DFT results

Sc2CuAl in #225 by DFT-r2SCAN => cell volume per atom 18.5 Å³ per atom
Li3La(CN2)3 in R3c by r²SCAN+U, at the ground state's structure => predicted Ce³⁺ 5d level position below the host CBM 0.38 eV